GdSi, (010) film, thickness ≈ 8 Å by DFT-r2SCAN → density of states N(E) averaged over approximately E_F ± 0.2 eV 0.325 states/eV per atom, spin polarization around the Fermi energy 63.95 %, largest single-site spin moment (m_max) 7.325 μ_B
TaCo5Al4 (P4/mmm, no. 123) by MACE-MPA-0 (machine-learned potential) → volume per atom 12.1 Å³ per atom
LaTi2FeO6 (R3, no. 146), neutral titanium on the lanthanum site, relative to the pure elements, supercell of 40 atoms by DFT-PBEsol → defect formation energy 1.93 eV
Ti4Nb4Zn (I4/mmm, no. 139), neutral zinc on the niobium site, relative to the pure elements, supercell of 27 atoms by vdW-DF3-opt2 (remark: doubtful: it includes the strain energy of another functional's geometry) → defect formation energy 0.05 eV
Zr6MoAg (100) surface (C2/m, no. 12), t_film = 11.6 Å by DFT-r2SCAN → work function Φ 3.87 eV
Co2PdNi (P-6m2, no. 187) by PET-OMat-S (machine-learned potential) → single-crystal elastic constant C44 61.64 GPa, Voigt-Reuss-Hill Poisson ratio ν_VRH 0.314, longitudinal wave speed c_L in a polycrystal 5.445 km/s, shear sound speed (polycrystalline) 2.833 km/s, Debye temperature Θ_D from the average sound velocity 410.7 K
LaZnSi (P-6m2, no. 187) by DFT-HSE06 → density of states N(E) averaged over approximately E_F ± 0.2 eV 0.520 states/eV per atom, avg. Fermi velocity v_F 4.503 10⁵ m/s
Fe7Co (I4/mmm, no. 139) by MACE-MPA-0 (machine-learned potential) → volume per atom 11.8 Å³ per atom
MgSc2Mn (P4/mmm, no. 123) by DFT-PBEsol → bulk elastic modulus 66 GPa
Ir3InB (R-3m), Mg substituting for In, 1 in 7 by DFT-r2SCAN → a-axis lattice constant 5.844 Å, cell length c 7.157 Å, average bond length at the dopant site (12 nearest neighbors) 2.908 Å, ΔV/V (per-atom volumes) -0.562 %
TiIr2Cu (P4/mmm, no. 123), nickel replacing copper, 1 out of 8 by DFT-r2SCAN → a-axis lattice constant 3.906 Å, cell length c 3.579 Å, average bond length at the dopant site (12 nearest neighbors) 2.674 Å, ΔV/V (per-atom volumes) -0.276 %
ScMnSi (100) surface (P4/nmm, no. 129), t_film = 5.6 Å by DFT-HSE06 → theoretical E_g 0.00 eV
PbSn4S5 (100) surface (I4, no. 79), t_film = 4.6 Å by DFT (LDA) (remark: doubtful: it includes the strain energy of another functional's geometry) → surface energy per unit area 0.41 J m⁻²
M'-YTaO4 (P2/c), Cd substituting for Y, 1 in 4 by DFT-r2SCAN → substitutional energy 9.29 eV
SnPtGe (F-43m, no. 216) by DFT-r2SCAN → density of states N(E) averaged over approximately E_F ± 0.2 eV 0.353 states/eV per atom, avg. Fermi velocity v_F 8.346 10⁵ m/s
La12PdAuIn4 (P-62m, no. 189) by DFT-PBEsol → Debye temperature Θ_D from the average sound velocity 164.6 K